First-principles data

crystal  symmetry  method  aggregate shear-wave velocity V_S [km/s]  Debye characteristic temperature from elastic data [K]
intermetallic MgFe4Rh5  No. 123  DFT-r2SCAN  3.250  450.6
intermetallic Ti4CoNiAl5  No. 6  MACE-MPA-0 (machine-learned potential)  3.436  462.4
Sc8Sn3GeN2  No. 38  PET-MAD-S 1.6 (machine-learned potential)  3.224  393.4
intermetallic PdPt5AlIn  No. 71  DFT-HSE06  2.146  289.1
Au2Rh2Ge2Se5S3  No. 8  MACE-MPA-0 (machine-learned potential)  1.898  230.6
Cu7PtAu  Imm2  PET-OMAD-S (machine-learned potential)  2.007  290.2
intermetallic Zr5Ti3Pd2Au2  No. 44  DFT-r2SCAN  2.099  263.3
Fe4Pt2Pd2GaSi2Ge  No. 107  SevenNet-0 (machine-learned potential)  1.548  221.7
Ca3Ag3AsP2  No. 174  DFT-PBEsol  2.887  353.6
Mg5SeS3Te  No. 8  PET-OMAD-S (machine-learned potential)  3.455  422.0
lanthanum tungsten nitride (La2WN4)  No. 70  DFT-PBEsol  2.204  289.8
lithium manganese chloride (LiMnCl3)  No. 148  r2SCAN+rVV10  2.453  300.4
intermetallic Ba6Sr2Mg  No. 8  PET-MAD-S 1.6 (machine-learned potential)  1.245  107.7
Sr2PoS  No. 123  DFT-PBEsol  2.162  222.6
intermetallic Ni8CuRhAl10  No. 139  MACE-MPA-0 (machine-learned potential)  3.314  479.5
intermetallic Cu8Li5Zn  No. 12  PET-MAD-S 1.6 (machine-learned potential)  2.235  325.7